wz-AlN:Ca,Sn with 25% Ca and 25% Sn as percentages of all cation sites (stress-free, one quasi-random Al24Ca12Sn12N48 cell) was studied in r²SCAN, where its longitudinal sound speed along c at open circuit equals 7.51 km/s. Within GGA-PBEsol, wurtzite ZnS with Ca on 33.3% of the cation sites (stress-free, one quasi-random Zn32Ca16S48 cell) (remark: not checked against measurements) is found to have a longitudinal sound speed along c at open circuit of 4.15 km/s.